At the DFT (PBEsol) level, InAlN2 [R-3m] (+2% biaxial strain in the (0001) plane, other dimensions held) shows a calculated band-gap energy of 1.55 eV. As measured, Al0.5In0.5N (alloy, wurtzite, P63mc) has an optical gap of 2.56 eV (film, sputtered on sapphire, degenerate n-type 10^20-10^21 cm-3, Burstein-Moss shifted).
According to r2SCAN meta-GGA, ε-Ti2N ((001) plane strained biaxially by +3.6%) has a D(E) averaged from about 0.2 eV below to about 0.2 eV above EF of 0.469 states/eV per atom, a strain energy of 43.33 meV atom⁻¹ and an avg. in-plane stress (+ = tension) of 14.53 GPa.
According to PET-OMAD-S (machine-learned potential), Mo3Ag [P4/mmm] has a softest optical mode frequency at q = 0 (negative if unstable) of 64.84 cm⁻¹.
At the DFT (PBEsol) level, Hf2TaWN2 [P4mm] shows a C33 of 151.5 GPa, a C44 of 53.96 GPa, a VRH Poisson's ratio of 0.335, a longitudinal wave velocity of the polycrystalline aggregate of 4.197 km/s, a S-wave velocity of the polycrystalline material of 2.093 km/s and a Debye temperature ΘD from the average sound velocity of 290.1 K.
According to DFT (PBEsol), InAlP2 [P-4m2] (-1.6% [110] uniaxial strain) has a bulk modulus K of 78 GPa.
At the optB88-vdW level, antifluorite Na2O shows an electron effective mass of 0.33 m₀.
According to MS2, Ge3Si [P-4m2] has an atomic volume of 22.1 Å³ per atom.
According to r2SCAN meta-GGA, B2 RuAl [Pm-3m] (at 5 GPa) (remark: without LO-TO splitting) has a highest Γ-point phonon frequency of 337 cm⁻¹.
According to AM05, CaAl2Ga2 [P-3m1] (on the lattice of CaAl2Si2) has a D(E) averaged from about 0.2 eV below to about 0.2 eV above EF of 0.545 states/eV per atom.
According to LDA (VWN), MoPt2-type VPt2 [Immm] has a D(E) averaged from about 0.2 eV below to about 0.2 eV above EF of 0.684 states/eV per atom and an average electron speed at the Fermi level of 4.657 10⁵ m/s.
According to DFT-LDA, PbMg2N2 [P-3m1] has a calculated band-gap energy of 0.00 eV.
According to DFT (PBEsol), wurtzite BeTe [P6_3mc] has a C33 of 138.4 GPa, a C44 of 33.24 GPa, a VRH Poisson's ratio of 0.225, a longitudinal wave velocity of the polycrystalline aggregate of 4.713 km/s, a S-wave velocity of the polycrystalline material of 2.808 km/s and a Debye temperature ΘD from the average sound velocity of 329.8 K.